DFT results

CdAt₂ in R3̄m, under an applied pressure of 1.5 GPa
functional: r2SCAN+D3(BJ)
softest optical mode frequency at q = 0 (negative if unstable): 42.97 cm^-1

Sr2ThCu2S5 in C2/m
functional: PBEsol
S-wave velocity of the polycrystalline material: 2.305 km/s
Debye temperature (elastic): 275.0 K

In₂Al₂N₃As in Cm
functional: r2SCAN
average DOS within approximately ±0.2 eV of the Fermi level: 0.049 states/eV per atom

WSnO4 in Pnna, +0.75% biaxial strain in the (100) plane
functional: HSE06
distance from tin to the furthest atom in its first coordination sphere: 2.382 Å
(100) out-of-plane strain: -0.389 %